When the product complex of the gas-phase protolysis Rh(C2H4)2(acac) + HI → Rh(C2H4)2I + Hacac (singlet; Hacac: acetylacetone (enol), acac: acetylacetonate) is calculated with PW6B95-D3(BJ)//ωB97X-D3(BJ) (remark: not checked against measurements), the enthalpy change from the free reactants at 298 K is -65.7 kJ mol⁻¹.

We ran r2SCAN-D4//ωB97X-D3(BJ) on the encounter complex for gas-phase conversion of CuI and SiH$_2$Cl$_2$ into CuH and SiHCl$_2$I by ligand exchange (in the singlet electronic state) (remark: not checked against measurements) and found that its enthalpy change from the free reactants at 298 K is -95.5 kJ mol⁻¹.